Computed values

formula & space group & method & remark & result & lab value \\
\hline
Ag₂BaSiSe₄ & I4̄2m & r2SCAN+rVV10 & - & calculated density 5.63 g/cc; energy relative to competing phases -10 meV/atom; cohesion energy 3.94 eV/atom & density = 5.631 g/cm³ (tetragonal, calculated from X-ray cell) \\
lead scandium tantalate & R3 & DFT-PBE & - & formation enthalpy -2.36 eV/atom & - \\
potassium bifluoride & Fmm2 & DFT-r2SCAN & - & magnetic moment per atom 0.00 μB/atom & - \\
strontium copper phosphide SrCuP & P6₃/mmc & DFT-PBE & - & formation enthalpy -0.84 eV/atom & - \\
PrAgGa intermetallic & Imm2 & DFT-r2SCAN & 4f moments left out & magnetic moment per atom 0.00 μB/atom & - \\
ZnMoO4 & P2/c & r2SCAN+D4 & - & magnetic moment per atom 0.00 μB/atom & - \\
FeSbO4 & P21212 & r2SCAN+U & - & magnetic moment per atom 0.00 μB/atom & - \\
barium hexafluorozirconate & Cmme & DFT-r2SCAN & - & calculated density 4.74 g/cc; energy relative to competing phases 9 meV/atom; cohesion energy 5.79 eV/atom & - \\